- amorphous InGaZnO4 (cooled at 270 K/ps), In atom (bonded to 5 O; 3.45 Å from the defect) at interstitial H (charge +1; as a hydroxyl; nearest metals Ga at 2.3 Å, Ga at 2.5 Å, In at 3.2 Å, Ga at 3.4 Å and In at 3.5 Å): r2SCAN (remark: not checked against measurements; a learned potential made the glass; includes a lasting rearrangement of the glass; without the cell's charged background, about 0.2 eV higher per unit of positive charge; with the core hole its sign may differ) initial-state In 1s core-level binding energy shift relative to the In average in the defect-free film 0.26 eV, In 1s binding energy shift in the initial-state approximation, relative to the same atom without the defect 0.03 eV